Calculated properties

Ta6CoC3S6 [C2/m] was studied in r2SCAN, where its density of states within about 0.4 eV of the Fermi energy equals 0.275 states/eV per atom, its spin polarisation in the vicinity of the Fermi level equals -9.59 % and its largest atomic spin magnetic moment equals 1.788 μB. Cr12Co3Ru [Fm-3] was studied in PBEsol, where its density of states within about 0.4 eV of the Fermi energy equals 1.315 states/eV per atom, its spin polarisation in the vicinity of the Fermi level equals -1.26 %, its largest atomic spin magnetic moment equals 0.861 μB and its E_mix (ref. Cr3Ru and Cr3Co, both Pm-3n) equals 3.760 meV atom⁻¹. Na substituting for Sc in rock-salt ScS [Fm-3m] (1 in 16) was studied in optB88-vdW, where its density of states within about 0.4 eV of the Fermi energy equals 0.524 states/eV per atom. A neutral Sr-on-Ta antisite (site 1 of 2) in NaSr2Ta3O9 [P-3m1] (45-atom cell) was studied in LDA (remark: doubtful: the average over energy may be far from the value at the Fermi level itself, and can even change the other way), where its density of states within about 0.4 eV of the Fermi energy equals 0.136 states/eV per atom. Within TASK, MgCd3Ir4Rh4Al4 [P-43m] (remark: doubtful) is found to have a density of states within about 0.4 eV of the Fermi energy of 0.314 states/eV per atom. Within optB88-vdW, a Nb dopant on a Zr site (NbZr) in CaY2ZrP4 [P2/m] (1 in 4) is found to have a density of states within about 0.4 eV of the Fermi energy of 0.196 states/eV per atom. Within r2SCAN, TaMo2 [P4/mmm] is found to have a density of states within about 0.4 eV of the Fermi energy of 0.502 states/eV per atom. A neutral vacancy on the O sublattice (VO) in La2Y2O [P4/mmm] (30-atom cell) was studied in HSE06, where its density of states within about 0.4 eV of the Fermi energy equals 0.805 states/eV per atom. Within r2SCAN, neutral Mg on the Ag site (MgAg) in SrMgAgZn [R3m] (32-atom cell) is found to have a density of states within about 0.4 eV of the Fermi energy of 0.538 states/eV per atom. Within r²SCAN-L, neutral Ti on the Al site (TiAl) (site 1 of 2) in Ti2TaRu6Al3 [P-3m1] (36-atom cell) is found to have a density of states within about 0.4 eV of the Fermi energy of 0.608 states/eV per atom. Within r2SCAN, Ca8As5S [I-4] is found to have a density of states within about 0.4 eV of the Fermi energy of 0.471 states/eV per atom. Within PBEsol, a neutral interstitial H atom (H_i) in Y3Ir2In4 [P-6] (27-atom cell) is found to have a density of states within about 0.4 eV of the Fermi energy of 0.544 states/eV per atom. A Zn dopant on a Mg site (ZnMg) (site 1 of 2) in Mg3Pt12Ag [P4/mmm] (1 in 6) was studied in HSE12s, where its density of states within about 0.4 eV of the Fermi energy equals 0.608 states/eV per atom. A Sn dopant on an Al site (SnAl) in InAlTe3 [R3m] (1 in 7) was studied in LDA, where its density of states within about 0.4 eV of the Fermi energy equals 0.321 states/eV per atom. Within N12, a substitutional Zr atom (ZrSb) in rhombohedral antimony (1 in 54) is found to have a density of states within about 0.4 eV of the Fermi energy of 0.295 states/eV per atom. Within PBEsol, an As dopant on a Si site (AsSi) in Ge3Si [R-3] (1 in 16) is found to have a density of states within about 0.4 eV of the Fermi energy of 0.233 states/eV per atom.